DFT results

r2SCAN meta-GGA run on Mo (molybdenum) [Im3̄m, #229], compression ∥ [100], all other σij = 0 finished: shortest Mo–Mo bond length at peak stress among bonds present in the unstrained crystal = 2.71 Å, max. Mo-Mo interatomic distance at max. stress (zero-strain neighbor list) = 3.27 Å
r2SCAN meta-GGA run on (321) twinning boundary of C11b MoSi₂ finished: shortest Mo-Mo contact = 3.10 Å, shortest Mo-Si contact = 2.39 Å, shortest Si-Si contact = 2.35 Å
r2SCAN meta-GGA run on (213̄3) twin interface in WC-type MoP finished: shortest Mo-Mo contact = 2.88 Å, shortest Mo-P contact = 2.34 Å, shortest P-P contact = 2.30 Å